Calculated properties

r2SCAN with HSE06 band edges gives TiAl/GaAs(110) (remark: this method failed a lab check: a barrier's change between two contacts on one III–V crystal; this method failed a lab check: a barrier's change between two nitrides or other such compounds on Si or Ge) a Schottky barrier Φ_n of 0.305 eV and a Schottky barrier Φ_p of 0.920 eV. r2SCAN+rVV10 with HSE06 band edges predicts that antimonene monolayer contacted by ZrSiSe (remark: this method failed a lab check: a barrier's change between two contacts, against spectra) has a Schottky barrier Φ_n of 1.43 eV and a Schottky barrier Φ_p of 0.0373 eV. r2SCAN+rVV10 with HSE06 band edges predicts that the rhombohedral Bi₃Se₄(0001)/cubic BaF₂(111) interface (remark: this method failed a lab check: a barrier's change between two metals on one substrate) has a Schottky barrier Φ_n of 4.23 eV and a Schottky barrier Φ_p of 4.60 eV. r2SCAN+rVV10 with HSE06 band edges gives the monoclinic MoO₂(010)/TiO₂(100) (P4₂/mnm) interface (remark: this method failed a lab check: a barrier's change between two metals on one substrate) a Schottky barrier Φ_n of 0.649 eV and a Schottky barrier Φ_p of 2.73 eV. r2SCAN with HSE06 band edges gives Nb on InP(110) (remark: this method failed a lab check: a barrier's change between two contacts on one III–V crystal; this method failed a lab check: a barrier's change between two nitrides or other such compounds on Si or Ge) a Schottky barrier Φ_n of 0.436 eV and a Schottky barrier Φ_p of 0.900 eV. r2SCAN+rVV10 with HSE06 band edges predicts that the CsCl-type NdCd(100)/cubic CdF₂(111) interface, coincidence cell 3 (remark: this method failed a lab check: a barrier's change between two metals on one substrate; 4f levels left out) has a Schottky barrier Φ_n of 0.140 eV and a Schottky barrier Φ_p of 5.08 eV. r2SCAN+rVV10 with HSE06 band edges gives the fcc Pt(110)/perovskite YCrO₃(001) interface (remark: this method failed a lab check: a barrier's change between two metals on one substrate) a Schottky barrier Φ_n of 2.96 eV and a Schottky barrier Φ_p of 1.47 eV. r2SCAN+rVV10 with HSE06 band edges gives the orthorhombic YGe(010)/rhombohedral CdCl₂(0001) interface (remark: this method failed a lab check: a barrier's change between two metals on one substrate) a Schottky barrier Φ_n of 0.304 eV and a Schottky barrier Φ_p of 4.56 eV. r2SCAN+rVV10 with HSE06 band edges predicts that the hexagonal Ti(0001)/orthorhombic Ca₂SiO₄(010) interface (remark: this method failed a lab check: a barrier's change between two metals on one substrate) has a Schottky barrier Φ_n of 1.05 eV and a Schottky barrier Φ_p of 4.88 eV. r2SCAN+rVV10 with HSE06 band edges predicts that the cubic Ta₃Al₂C(100)/wolframite InNbO₄(11-1) interface, coincidence cell 2 (remark: this method failed a lab check: a barrier's change between two metals on one substrate) has a Schottky barrier Φ_n of 0.863 eV and a Schottky barrier Φ_p of 4.01 eV. r2SCAN+rVV10 with HSE06 band edges gives I4/mmm In(101) on Fm-3m Xe(111) (remark: this method failed a lab check: a barrier's change between two metals on one substrate) a Schottky barrier Φ_n of 2.77 eV and a Schottky barrier Φ_p of 4.20 eV. r2SCAN+rVV10 with HSE06 band edges predicts that the tetragonal Ni₃P(100)/rock-salt MgO(100) interface, coincidence cell 2 (remark: this method failed a lab check: a barrier's change between two metals on one substrate) has a Schottky barrier Φ_n of 3.31 eV and a Schottky barrier Φ_p of 3.38 eV. r2SCAN+rVV10 with HSE06 band edges predicts that monolayer ZrNCl on MoSi2(110) (remark: this method failed a lab check: a barrier's change between two contacts, against spectra) has a Schottky barrier Φ_n of 0.139 eV and a Schottky barrier Φ_p of 2.74 eV. r2SCAN+rVV10 with HSE06 band edges gives the fcc Cu(100)/rhombohedral BaSiF₆(10-10) interface (remark: this method failed a lab check: a barrier's change between two metals on one substrate) a Schottky barrier Φ_n of 4.01 eV and a Schottky barrier Φ_p of 6.30 eV. r2SCAN+rVV10 with HSE06 band edges predicts that P4/mmm FeNi(001) on Pm-3m KTaO3(100) (remark: this method failed a lab check: a barrier's change between two metals on one substrate) has a Schottky barrier Φ_n of 0.0359 eV and a Schottky barrier Φ_p of 3.39 eV. r2SCAN+rVV10 with HSE06 band edges predicts that R-3 Mo3Te4(10-11) on R-3c Al2O3(01-12) (remark: this method failed a lab check: a barrier's change between two metals on one substrate) has a Schottky barrier Φ_n of 4.75 eV and a Schottky barrier Φ_p of 3.44 eV.